Computed values

SrNi₃O₄ (Cmmm, No. 65), on the lattice of SrCu3O4 / HSE06 / maximum local spin moment 1.633 μB
Ag₂CoSnS₄ (I-4, No. 82), +0.5% biaxial strain in the (001) plane / HSEsol / maximum local spin moment 2.508 μB
Nb₂VMn₃ (P6₃/mmc, No. 194), spins parallel / rev-vdW-DF2+SOC (remark: doubtful) / maximum local spin moment 0.279 μB
CuCoF4 (Immm) / MGGAC / maximum local spin moment 2.871 μB
Ba₂NiF₆ (P-3m1, No. 164) / r²SCAN / maximum local spin moment 1.745 μB; vs experiment: Ba2NiF6 (tetragonal, I4/mmm): ordered moment 1.9 μB (for Ni, 4.2 K)
C₁₀H₁₄FeN₄O₁₂ (P-1, No. 2), at 8 GPa / TASK / maximum local spin moment 3.900 μB
nickel(II) chloride, sheet / LDA / maximum local spin moment 1.355 μB
MnO (Cm), at 4 GPa / BLYP / maximum local spin moment 4.090 μB; vs experiment: MnO (Fm-3m) at ambient pressure: ordered moment 4.892 μB (for Mn, bulk)